First-principles data

DFT (PBE) run on NiCu (space group R-3m, #166), at the lattice parameters of IrCu finished: magnetic moment = 0.15 μB per atom
RPBE run on Ruddlesden-Popper Ba2SnO4 (space group I4/mmm), +3% biaxial strain in the (001) plane finished: computed band gap = 1.88 eV
rSCAN run on WMoO6 (space group P4mm), +1.5% biaxial strain in the (001) plane, other dimensions held finished: computed smallest direct gap = 0.310 eV
r2SCAN meta-GGA run on PbSnSTe (space group Pmm2, #25), (001) biaxial strain, ε∥ = +3%, ε⊥ = 0 finished: computed band gap = 0.29 eV